DFT results

r2SCAN+rVV10 gives a gain peak (mostly the O-H stretch of OH bonded to Hf; the lower in wavenumber of 2 such) in the infrared difference spectrum (after less before, reacting groups only, field normal to the surface, 20 cm-1 line width) of the step O-HfCl2(OH)* + H2O → O-HfCl(OH)2* + HCl (earlier: HfCl4 binds at O-H and loses Cl as HCl, then H2O replaces the grafted group's Cl with OH, releasing HCl) on α-cristobalite SiO2(101) surface with 4.9 single silanol groups per nm² (1.6 nm² surface cell) (remark: not checked against measurements; the product may have lower forms) an IR intensity gain per cell, expressed as a single line of equal peak height of 4.2 km/mol.

r2SCAN+rVV10 predicts that a gain peak (mostly the O-H stretch of OH bonded to Ga and In) in the infrared difference spectrum (after less before, reacting groups only, field normal to the surface, 20 cm-1 line width) of the step O-SiH2(NEt2)* + H2O → O-SiH2(OH)* + HNEt2 (earlier: SiH2(NEt2)2 binds at O-H and loses NEt2 as HNEt2) on amorphous InGaZnO4 with 6.9 OH/nm² (1.2 nm² surface cell) (remark: not checked against measurements; one small patch, and a learned potential made the glass; the product may have lower forms) has an IR intensity gain per cell, expressed as a single line of equal peak height of 17 km/mol.

r2SCAN+rVV10 predicts that a gain peak (mostly the N-H stretch of weakly hydrogen-bonded NH bonded to two Si; the 2nd highest in wavenumber of 3 such) in the infrared difference spectrum (after less before, reacting groups only, field normal to the surface, 20 cm-1 line width) of the step N-H* + HfCl4 → N-HfCl3* + HCl on (10-10)-oriented β-Si3N4 with 4.5 NH2 and 4.5 NH surface species per nm² (1.3 nm² surface cell) (remark: not checked against measurements; the product may have lower forms) has an IR intensity gain per cell, expressed as a single line of equal peak height of 39 km/mol.

r2SCAN+rVV10 predicts that a gain peak (mostly the C-H stretch of CH bonded to two C and Ru; the higher in wavenumber of 2 such) in the infrared difference spectrum (after less before, reacting groups only, field normal to the surface, 20 cm-1 line width) of the step Ru(EtCp)2 → C14H17Ru* + H* (Ru(EtCp)2 dissociates at a C-H bond of an ethyl's CH3) on Ir(111) surface with a (2×2) overlayer of O in fcc hollows at 0.25 ML coverage (1.0 nm² surface cell) (remark: not checked against measurements; the product may have lower forms) has an IR intensity gain per cell, expressed as a single line of equal peak height of 8.2 km/mol.

r2SCAN+rVV10 gives a gain peak (mostly the C-H stretch of CH3 bonded to N) in the infrared difference spectrum (after less before, reacting groups only, field normal to the surface, 20 cm-1 line width) of the step Ti(NMe2)4 → Ti(NMe2)3* + NMe2* on bare Ru(0001) (1.0 nm² cell) (remark: not checked against measurements; the product may have lower forms) an IR intensity gain per cell, expressed as a single line of equal peak height of 1.1 km/mol.